Calculated properties

At the r2SCAN level, AuAgZr$_6$ (space group I4/mmm) shows an interband contribution to ε$_2$ at 3 eV of 13 and an interband contribution to ε$_2$ at 5 eV of 8.2.
According to r2SCAN, β-molybdenum diboride has an interband contribution to ε$_2$ at 0.5 eV of 35, an interband contribution to ε$_2$ at 0.75 eV of 27, an interband contribution to ε$_2$ at 1 eV of 26, an interband contribution to ε$_2$ at 1.25 eV of 26, an interband contribution to ε$_2$ at 1.5 eV of 21 and an interband contribution to ε$_2$ at 2 eV of 16.
According to r2SCAN, Ta4WMn (space group P4/mmm) has an interband contribution to ε$_2$ at 3 eV of 21 and an interband contribution to ε$_2$ at 5 eV of 15.
At the r2SCAN level, RhRuCr$_4$ (space group F$\bar{4}$3m) shows an interband contribution to ε$_2$ at 0.5 eV of 114, an interband contribution to ε$_2$ at 0.75 eV of 75, an interband contribution to ε$_2$ at 1 eV of 63, an interband contribution to ε$_2$ at 1.25 eV of 46, an interband contribution to ε$_2$ at 1.5 eV of 50 and an interband contribution to ε$_2$ at 2 eV of 48.
According to r2SCAN, AlRh$_5$Ta$_2$ (space group Pbam) has an interband contribution to ε$_2$ at 0.5 eV of 38, an interband contribution to ε$_2$ at 0.75 eV of 37, an interband contribution to ε$_2$ at 1 eV of 33, an interband contribution to ε$_2$ at 1.25 eV of 30, an interband contribution to ε$_2$ at 1.5 eV of 31 and an interband contribution to ε$_2$ at 2 eV of 27.
According to r2SCAN, InNi$_4$Sb$_{12}$ (space group Im$\bar{3}$) has an interband contribution to ε$_2$ at 0.5 eV of 90, an interband contribution to ε$_2$ at 0.75 eV of 54, an interband contribution to ε$_2$ at 1 eV of 37, an interband contribution to ε$_2$ at 1.25 eV of 31, an interband contribution to ε$_2$ at 1.5 eV of 32 and an interband contribution to ε$_2$ at 2 eV of 29.
According to r2SCAN, GaNi$_9$Si$_2$ (space group P4/mmm) has an interband contribution to ε$_2$ at 3 eV of 8.9 and an interband contribution to ε$_2$ at 5 eV of 7.5.
At the r2SCAN+rVV10 level, ZnCuIr$_2$Ba$_4$ (space group P$\bar{6}$m2) shows an interband contribution to ε$_2$ at 3 eV of 7.6 and an interband contribution to ε$_2$ at 5 eV of 2.6.
According to r2SCAN, Pd$_3$NiAs$_8$ (space group R$\bar{3}$) has an interband contribution to ε$_2$ at 3 eV of 27 and an interband contribution to ε$_2$ at 5 eV of 8.8.
At the r2SCAN level, WIn$_2$BiO$_8$ (space group Cmmm) shows an interband contribution to ε$_2$ at 3 eV of 2.2 and an interband contribution to ε$_2$ at 5 eV of 6.4.
At the r2SCAN level, LaCo2Ga2 (space group I4/mmm) shows an interband contribution to ε$_2$ at 0.5 eV of 43, an interband contribution to ε$_2$ at 0.75 eV of 35, an interband contribution to ε$_2$ at 1 eV of 33, an interband contribution to ε$_2$ at 1.25 eV of 29, an interband contribution to ε$_2$ at 1.5 eV of 32 and an interband contribution to ε$_2$ at 2 eV of 17.
According to r2SCAN, AuCaSb (space group P6$_3$/mmc) has an interband contribution to ε$_2$ at 3 eV of 15 and an interband contribution to ε$_2$ at 5 eV of 5.9.
At the r2SCAN level, Y5RhAu2 (space group Pbam) shows an interband contribution to ε$_2$ at 0.5 eV of 78, an interband contribution to ε$_2$ at 0.75 eV of 46, an interband contribution to ε$_2$ at 1 eV of 32, an interband contribution to ε$_2$ at 1.25 eV of 22, an interband contribution to ε$_2$ at 1.5 eV of 21 and an interband contribution to ε$_2$ at 2 eV of 14.
At the r2SCAN level, Al$_3$AuPt$_2$Zr$_3$ (space group P$\bar{6}$2m) shows an interband contribution to ε$_2$ at 3 eV of 14 and an interband contribution to ε$_2$ at 5 eV of 10.
At the r2SCAN level, InZnPt$_2$Sr (space group I$\bar{4}$m2) shows an interband contribution to ε$_2$ at 0.5 eV of 33, an interband contribution to ε$_2$ at 0.75 eV of 35, an interband contribution to ε$_2$ at 1 eV of 28, an interband contribution to ε$_2$ at 1.25 eV of 17, an interband contribution to ε$_2$ at 1.5 eV of 12 and an interband contribution to ε$_2$ at 2 eV of 11.
At the r2SCAN level, ZnCuYLa (space group P4mm) shows an interband contribution to ε$_2$ at 3 eV of 9.1 and an interband contribution to ε$_2$ at 5 eV of 7.7.
At the r2SCAN level, ZnIr$_2$W (space group P4/mmm) shows an interband contribution to ε$_2$ at 0.5 eV of 30, an interband contribution to ε$_2$ at 0.75 eV of 22, an interband contribution to ε$_2$ at 1 eV of 23, an interband contribution to ε$_2$ at 1.25 eV of 20, an interband contribution to ε$_2$ at 1.5 eV of 19 and an interband contribution to ε$_2$ at 2 eV of 34.
According to r2SCAN, Au$_4$AgLa$_2$Si$_3$ (space group P$\bar{4}$m2) has an interband contribution to ε$_2$ at 0.5 eV of 57, an interband contribution to ε$_2$ at 0.75 eV of 40, an interband contribution to ε$_2$ at 1 eV of 28, an interband contribution to ε$_2$ at 1.25 eV of 20, an interband contribution to ε$_2$ at 1.5 eV of 17 and an interband contribution to ε$_2$ at 2 eV of 20.
According to r2SCAN, Ga$_2$Au$_6$BaGe$_2$ (space group P$\bar{1}$) has an interband contribution to ε$_2$ at 3 eV of 11 and an interband contribution to ε$_2$ at 5 eV of 4.8.
According to r2SCAN, Al$_3$PdIrNiZr$_3$ (space group P$\bar{6}$) has an interband contribution to ε$_2$ at 3 eV of 15 and an interband contribution to ε$_2$ at 5 eV of 10.
At the r2SCAN level, GaPdSc$_2$ (space group P4/mmm) shows an interband contribution to ε$_2$ at 3 eV of 11 and an interband contribution to ε$_2$ at 5 eV of 13.
According to r2SCAN, Ta$_2$MgB$_6$ (space group P6/mmm) has an interband contribution to ε$_2$ at 0.5 eV of 44, an interband contribution to ε$_2$ at 0.75 eV of 32, an interband contribution to ε$_2$ at 1 eV of 26, an interband contribution to ε$_2$ at 1.25 eV of 27, an interband contribution to ε$_2$ at 1.5 eV of 26 and an interband contribution to ε$_2$ at 2 eV of 23.
According to r2SCAN, Ag4Au3Ga (space group Immm) has an interband contribution to ε$_2$ at 3 eV of 4.0 and an interband contribution to ε$_2$ at 5 eV of 4.2.
According to r2SCAN, TiTaB (space group Cmcm) has an interband contribution to ε$_2$ at 0.5 eV of 31, an interband contribution to ε$_2$ at 0.75 eV of 29, an interband contribution to ε$_2$ at 1 eV of 25, an interband contribution to ε$_2$ at 1.25 eV of 20, an interband contribution to ε$_2$ at 1.5 eV of 18 and an interband contribution to ε$_2$ at 2 eV of 18.